Rh2O3(II)-type In2O3, strained +3.6% in shear between [001] and [010] / DFT-PBEsol / theoretical band gap 0.88 eV; vs measured: unstrained In2O3 (cubic, Ia-3): band gap = 2.8 eV
NiAg2Cu3Sn6 (P3m1, no. 156) / DFT-PBEsol / near-Fermi-level density of states (DOS, window half-width ≈ 0.4 eV) 0.374 states/eV per atom
CuIn3Sb2Se2 (P-4m2, no. 115) / PET-OMAD-S (machine-learned potential) / shear modulus (VRH average) 18.07 GPa / Hill Young's modulus EH 48.26 GPa / elastic stiffness coefficient c11 84.24 GPa / elastic stiffness coefficient c12 28.98 GPa / elastic stiffness coefficient c13 41.49 GPa / elastic stiffness coefficient c33 53.59 GPa
ZrNi3Ge2Si2 (Pm, no. 6) / SevenNet-l3i5 (machine-learned potential) (remark: without LO-TO splitting) / highest phonon wavenumber at q = 0 (without LO–TO splitting) 458 cm-1
ZrTe2, 2D form / DFT (LDA) / near-Fermi-level density of states (DOS, window half-width ≈ 0.2 eV) 0.346 states/eV per atom
Cr3Re4 (I4/mmm, no. 139) / DFT-PBEsol / near-Fermi-level density of states (DOS, window half-width ≈ 0.2 eV) 1.097 states/eV per atom
Ti2MoGe6 (C222), -1% biaxial strain in the (001) plane / DFT-HSE06 / near-Fermi-level density of states (DOS, window half-width ≈ 0.2 eV) 0.247 states/eV per atom / strain-induced change in total energy 3.278 meV per atom / average in-plane stress (tensile positive) -3.568 GPa
Li2CrBr4 (C2/m), +0.8% biaxial strain in the (010) plane / DFT-HSE06 / cell parameter a 8.012 angstrom / unit cell dimension b 10.67 angstrom / lattice parameter c 4.001 angstrom / ρ 3.752 g/cc / avg. NN distance rNN 2.590 angstrom / minimum first-shell coordination distance d_min of Li 2.674 angstrom